Task: estimate the r²SCAN result for WCu5 in P6322.
Answer: volume 12.4 A^3/atom